crystal	system	theory	remark	thermodynamically stable charge state for E_F at the Si0.75Ge0.25 valence band maximum [e]	stable charge state at the CBM of Si0.75Ge0.25 [e]
SiO2/Si0.75Ge0.25(110) strained to Si	Si dangling bond (backed by three Si, a centre of the Pb family) near the interface, 0.8 Å into the Si0.75Ge0.25 from interface 2	HSE06	one site in one model; shallow levels aren't counted	0.00	-1
a Si vacancy near the interface of HfO2/SiO2 on Si0.75Ge0.25(001) strained to Si	7.3 Å into the Si0.75Ge0.25 from interface 1, the upper (001) face of Si0.75Ge0.25 against SiO2, at a site bonded to 2 Ge + 2 Si	HSE06	one site in one model; shallow levels aren't counted; a charge may be bound only by the small cell	0.00	-4